Calculated properties

r2SCAN with semicore states predicts that an In atom (bonded to 6 O at 2.14 to 2.28 Å) in amorphous In2O3 (defect-free, quenched sample 3) (remark: such values missed their lab check, which had only other elements; a learned potential made the glass) has a quadrupole coupling C_Q of ¹¹⁵In of 139 MHz.
LAK on r2SCAN geometries predicts that an In atom (bonded to 5 O; 3.08 Å from the defect) at interstitial H (charge -1; as H on metal; nearest metals In at 1.9 Å, In at 2.0 Å, Ga at 2.6 Å, Ga at 3.1 Å and In at 3.1 Å) in a-In–Ga–Zn–O with cation ratio In:Ga:Zn = 2:2:1 (remark: such values missed their lab check, which had only other elements; a learned potential made the glass; usually not the lowest form at this charge) has a quadrupole coupling C_Q of ¹¹⁵In of 286 MHz.
HSE06 on r2SCAN geometries gives an In atom (bonded to 4 O; 3.60 Å from the defect) at an O vacancy (charge 0; the missing O was bonded to 1 In, 1 Ga and 2 Zn; nearest metals Zn at 2.1 Å, Ga at 2.2 Å, In at 2.3 Å, Zn at 2.4 Å and Zn at 3.0 Å) in a-InGaZnO4 at a low density of 4.75 g/cm³ (remark: such values missed their lab check, which had only other elements; a learned potential made the glass) a quadrupole coupling C_Q of ¹¹⁵In of -341 MHz.
LAK on r2SCAN geometries gives an In atom (bonded to 5 O; 3.85 Å from the defect) at interstitial H (charge -1; as H on metal; nearest metals Ga at 1.6 Å, Ga at 2.0 Å, Ga at 2.8 Å, In at 3.2 Å and In at 3.2 Å) in amorphous ternary oxide containing indium and gallium in a mole ratio of 1 to 1 (remark: such values missed their lab check, which had only other elements; a learned potential made the glass; usually not the lowest form at this charge) a quadrupole coupling C_Q of ¹¹⁵In of 329 MHz.
r2SCAN gives an In atom (bonded to 6 O; 3.49 Å from the defect) at an O vacancy holding one H (charge -1; as H on metal; the missing O was bonded to 2 In and 1 Ga; nearest metals In at 1.9 Å, In at 2.1 Å, Ga at 2.9 Å, In at 3.1 Å and Ga at 3.2 Å) in a-In–Ga–Zn–O with cation ratio In:Ga:Zn = 4:2:3 (remark: such values missed their lab check, which had only other elements; a learned potential made the glass; it may ionize in a larger cell; metals trap two of the electrons, and in HSE06 such forms are almost never as stable as charge +1; includes a lasting rearrangement of the glass) a quadrupole coupling C_Q of ¹¹⁵In of -117 MHz and a field-gradient asymmetry η of 0.44.
HSE06 on r2SCAN geometries gives an In atom (bonded to 5 O; 3.78 Å from the defect) at an O vacancy holding one H (charge +1; as H on metal; the missing O was bonded to 1 In and 2 Ga; nearest metals Ga at 1.8 Å, In at 1.9 Å, Ga at 2.2 Å, Ga at 3.6 Å and Ga at 3.7 Å) in a-In–Ga–Zn–O with cation ratio In:Ga:Zn = 1:2:1 (remark: such values missed their lab check, which had only other elements; a learned potential made the glass; includes a lasting rearrangement of the glass) a quadrupole coupling C_Q of ¹¹⁵In of 214 MHz.
r2SCAN gives an In atom (bonded to 6 O; 3.81 Å from the defect) at an O vacancy holding one H (charge +1; as H on metal; the missing O was bonded to 3 In and 1 Zn; nearest metals In at 2.0 Å, In at 2.3 Å, In at 2.5 Å, Zn at 2.6 Å and Zn at 2.6 Å) in amorphous ternary oxide containing indium and zinc in a mole ratio of 1 to 1 (remark: such values missed their lab check, which had only other elements; a learned potential made the glass) a quadrupole coupling C_Q of ¹¹⁵In of -94 MHz and a field-gradient asymmetry η of 0.33.
LAK on r2SCAN geometries gives an In atom (bonded to 7 O; to 6 O without the defect; 3.93 Å from the defect) at an O vacancy holding two H (charge 0; as two H on metals; the missing O was bonded to 4 In; nearest metals In at 2.1 Å, In at 2.2 Å, In at 2.7 Å, In at 3.0 Å and In at 3.5 Å) in amorphous In-Zn oxide (In:Zn = 2:1) (remark: such values missed their lab check, which had only other elements; a learned potential made the glass; the structure isn't a minimum in HSE06) a quadrupole coupling C_Q of ¹¹⁵In of -170 MHz.
LAK on r2SCAN geometries predicts that an In atom (bonded to 6 O; 2.96 Å from the defect) at interstitial H (charge -1; as a hydroxyl; nearest metals Zn at 2.6 Å, In at 2.6 Å, Zn at 3.0 Å, In at 3.0 Å and In at 3.2 Å) in a-In–Ga–Zn–O with cation ratio In:Ga:Zn = 5:1:3 (remark: such values missed their lab check, which had only other elements; a learned potential made the glass; it may ionize in a larger cell; metals trap two of the electrons, and in HSE06 such forms are almost never as stable as charge +1; includes a lasting rearrangement of the glass) has a quadrupole coupling C_Q of ¹¹⁵In of 265 MHz.
r2SCAN gives an In atom (bonded to 6 O; 3.78 Å from the defect) at interstitial H (charge -1; as H on metal; nearest metals In at 1.8 Å, Ga at 1.8 Å, In at 3.1 Å, Ga at 3.1 Å and In at 3.4 Å) in a-In–Ga–Zn–O with cation ratio In:Ga:Zn = 3:1:1 (remark: such values missed their lab check, which had only other elements; a learned potential made the glass; usually not the lowest form at this charge) a quadrupole coupling C_Q of ¹¹⁵In of -185 MHz and a field-gradient asymmetry η of 0.61.
LAK on r2SCAN geometries gives an In atom (bonded to 5 O; 3.06 Å from the defect) at interstitial H (charge -1; as a hydroxyl; nearest metals Ga at 2.4 Å, In at 2.8 Å, In at 2.9 Å, In at 3.1 Å and Ga at 3.1 Å) in a-In–Ga–Zn–O with cation ratio In:Ga:Zn = 3:2:1 (remark: such values missed their lab check, which had only other elements; a learned potential made the glass; metals trap two of the electrons, and in HSE06 such forms are almost never as stable as charge +1; includes a lasting rearrangement of the glass) a quadrupole coupling C_Q of ¹¹⁵In of -184 MHz.
HSE06 on r2SCAN geometries predicts that an In atom (with a share of the trapped electrons; neighbours O at 2.13, 2.17 and 2.25 Å; nearest metal Zn at 2.64 Å; 1.4 Å from the defect) at an O vacancy (charge 0; the missing O was bonded to 2 In and 2 Zn; nearest metals In at 1.4 Å, Zn at 2.2 Å, Zn at 2.6 Å, Zn at 2.6 Å and In at 2.7 Å) in amorphous In-Ga-Zn oxide (In:Ga:Zn = 5:1:6) (remark: such values missed their lab check, which had only other elements; a learned potential made the glass; the sign means little, as η is near 1) has a quadrupole coupling C_Q of ¹¹⁵In of 263 MHz and a field-gradient asymmetry η of 0.97.